Task: estimate the ωB97M-V//r2SCAN+rVV10 result for Hf(OMe)4 adsorbed on amorphous Al2O3 with 7.2 OH per nm² (coverage 0.90 per nm², intact) (remark: not checked against measurements; partly dissociated, with a bond stretched by over 18%; one small patch, and a learned potential made the glass; counts from the monomer, though the vapour can be largely dimers; the surface is metastable, as it has a lower form; a bond of the surface opens).
Answer: energy of adsorption, negative when adsorption is favorable -3.08 eV

Q: What does r2SCAN+rVV10 give for the reaction Si-O + HF → Si-F + H-O of one molecule with one Si-O bond in amorphous SiOCN (hydrogen content 11 at.%, cell composition Si₄₀O₄₀N₁₈C₁₀H₁₄) (at one 1.63 Å bond picked as typical, with the attacked Si bonded to 2 O, 1 N and 1 C, and the leaving O to 2 Si at an angle of 126° to the bond, at the transition state) (remark: the glass is a bond-switching model; the attacked bond doesn't fully break)?
A: The imaginary normal-mode frequency with the remainder of the glass matrix immobilized is 561 cm-1, the interatomic distance from the attacked Si center to the leaving-group O is 1.76 Å, the distance of the molecule's fluorine atom from the attacked silicon atom is 2.05 Å, the separation between the incoming molecule's F and the transferred H is 1.24 Å and the internuclear distance r from the migrating H to the leaving-group O is 1.15 Å.

Q: What does r2SCAN+rVV10 give for the SiCl₄ adsorption complex on clean Ni(111) (coverage 1.20 per nm², reacted: split into SiCl2 (on Ni) and 2 × Cl (on Ni), 2 Si-Cl bonds opened) (remark: this method missed its lab check; other products may be lower)?
A: The adsorption energy of the reacted state relative to the gas-phase molecule (negative if exothermic) is -3.03 eV.

Task: estimate the DFT-r2SCAN result for an In atom (with a share of the trapped electrons; neighbours O at 2.07, 2.12, 2.32 and 2.51 Å; nearest metal In at 2.74 Å; 2.64 Å from the defect) at interstitial H (charge -1; as a hydroxyl; nearest metals In at 2.6 Å, Ga at 2.7 Å, In at 2.8 Å, In at 2.9 Å and In at 2.9 Å) in amorphous multicomponent oxide with In, Ga and Zn cations in a mole ratio of 2:2:1 (remark: not checked against measurements; a learned potential made the glass; the structure isn't a minimum in HSE06; metals trap two of the electrons, and in HSE06 such forms are almost never as stable as charge +1; includes a lasting rearrangement of the glass; without the cell's charged background, about 0.2 eV higher per unit of positive charge; with the core hole its sign may differ).
Answer: initial-state ΔBE(In 1s) vs. the In mean in the defect-free film -0.01 eV and defect-induced initial-state shift in the In 1s binding energy of the same atom -0.04 eV

Q: What does RPBE on r2SCAN geometries give for Ru diffusion via vacancies in cubic titanium nitride (TiN) (Fm3̄m) (on N's site, paired with a vacancy of N) (remark: not checked against measurements)?
A: The binding energy of the solute–vacancy pair (positive values mean binding) is 0.07 eV.

Task: estimate the CCSD(T)//ωB97X-D3(BJ) result for gaseous ZrMeF (name: fluoro(methyl)zirconium) (remark: not checked against measurements).
Answer: vertical electron detachment energy of the anion 1.03 eV

Task: estimate the r2SCAN-D4//ωB97X-D3(BJ) result for the capture of a free electron by vapor-phase BH₂(SiH₃) with dissociation to BH₂⁻ + SiH₃ (remark: not checked against measurements; a ground state's spin is unsure).
Answer: thermodynamic energy threshold E_thr at 0 K 2.91 eV

Q: What does DFT-PBEsol give for a 6-atom Sn cluster on Si(111), with one H on each top Si atom (lowest form found, unreacted with the surface) (remark: the same calculation in r2SCAN+rVV10 missed its lab check; a cluster changed between flat and heaped in this method; the flat form isn't level)?
A: The cluster binding energy per atom vs. separated adatoms on the surface (positive = bound) is 1.94 eV.

Q: What does HSE06 on r2SCAN geometries give for an In atom (neighbours O at 2.02, 2.06, 2.07 and 2.19 Å; nearest metal In at 3.14 Å; 4.83 Å from the defect) at an O vacancy (charge +1; the missing O was bonded to 1 In, 1 Ga and 1 Zn; nearest metals In at 1.5 Å, Zn at 2.1 Å, Zn at 2.8 Å, Ga at 3.2 Å and Ga at 3.4 Å) in amorphous multicomponent oxide with In, Ga and Zn cations in a mole ratio of 4:2:3 (remark: a learned potential made the glass; this form is never the stable one in HSE06)?
A: The s-projected atomic spin population (PAW sphere) is 0.004 electrons, the p-electron spin moment of the atom within its PAW sphere is 0.003 electrons and the d component of the site-projected spin magnetisation (PAW sphere) is 0.001 electrons.

Q: What does DFT-r2SCAN give for an O atom (bonded to 1 In and 3 Zn at 1.99 to 2.22 Å) in amorphous multicomponent oxide with In, Ga and Zn cations in a mole ratio of 1:3:6 (defect-free, quenched sample 2) (remark: such values missed their lab check; a learned potential made the glass)?
A: The NQCC C_Q for ¹⁷O is 3.30 MHz and the EFG asymmetry parameter η is 0.65.

Task: estimate the RPBE//rev-vdW-DF2 result for SiClF_ad → SiCl_ad + F_ad on δ-Ni₂Si (100) (Ni-terminated, axes b < a < c) (remark: not checked against measurements).
Answer: ΔE_rxn (species adsorbed separately) 0.34 eV

Q: What does rev-vdW-DF2 on r2SCAN+rVV10 geometries give for single Ru atom on freestanding graphene with a V3 defect (remark: not checked against measurements; leaving the opening costs more)?
A: The through-plane migration barrier across the sheet from the landing site is 0.51 eV.